DFT results

h-MgO(10-10), thickness t = 15.1 Å by DFT-LDA (remark: doubtful: it includes the strain energy of another functional's geometry) => surface energy γ 1.34 J m-2; vs experiment: MgO (phase not stated): surface energy 1.2 J/m² (single crystal, effective cleavage initiation energy, approximate mean, precracked and tested at 77 K, double-cantilever beam cleavage)
tetragonal IrNi in P4/mmm, no. 123 by DFT (PBEsol) => volume 12.3 Å3/atom
NiAs-type CrTe in P63/mmc, (10-10) surface, 10.5 Å film by revPBE => electronic DOS in a window of about ±0.2 eV centered on the Fermi energy 0.508 states/eV per atom, spin polarization ratio near the Fermi energy 31.95 %, max. atomic spin moment m_s 4.017 μ_B
orthorhombic CoSiV(010) in Pnma, no. 62, thickness t = 5.3 Å by DFT (PBEsol) => ⟨d_NN⟩ 2.269 Å, z_max − z_min of the slab's atomic positions 3.950 Å, minimum interatomic distance 2.198 Å
FeB-type HfSi in Pnma, (001) surface, 15.6 Å film by DFT (PBEsol) => work function Φ 4.10 eV
β-SbO2 in C2/c, Ge substituting for Sb (4-fold site), 1 in 12 by PET-OMat-S (machine-learned potential) => substitution energy E_sub 1.11 eV
monoclinic HfSe6Sn2 in C2/m, no. 12 by PBE+D3(BJ) => cell length a 13.98 Å, cell parameter along the b axis 3.797 Å, lattice parameter c 8.848 Å, theoretical density 6.465 g/cm³, ⟨d_NN⟩ 2.698 Å, interaxial angle β in the conventional cell 103.3 °
tetragonal As2Fe2K(101) in I4/mmm, no. 139, thickness t = 3.6 Å by DFT (PBEsol) (remark: doubtful: it includes the strain energy of another functional's geometry) => surface energy γ 0.95 J m-2
α-quartz SiO2 in P3221, (0001) surface, 9.1 Å film by HSE06@PBE => ionization potential (IP) 9.75 eV; vs experiment: SiO2 (amorphous): ionisation energy 9.4 eV
tetragonal InN3Sc2 in I4/mmm, no. 139 by DFT-LDA => cell length a 3.166 Å, lattice parameter c 13.53 Å, theoretical density 6.045 g/cm³, ⟨d_NN⟩ 2.191 Å, minimum interatomic distance 2.168 Å
Sn2GeSi5 in Amm2, neutral Si-on-Ge antisite, 32-atom cell by DFT (r2SCAN) => calculated widest gap in the density of states around E_F 0.329 eV, calculated energy gap between occupied and unoccupied states 0.329 eV
cubic Mo(110) in Im-3m, no. 229, thickness t = 20.1 Å by DFT (PBE) => ⟨d_NN⟩ 2.699 Å, z_max − z_min of the slab's atomic positions 17.70 Å, minimum interatomic distance 2.652 Å